lanthanum at the [1$\bar{1}$0] tilt Σ3 (111) symmetric coincidence-site-lattice grain boundary in BCC Mo, area per solute atom of 0.69 nm² by DFT (r2SCAN) (remark: not checked against measurements) => FS segregation energy with the solute in its most stable site on either fracture surface, substitutional site in bulk Mo as zero (negative = bound) -5.44 eV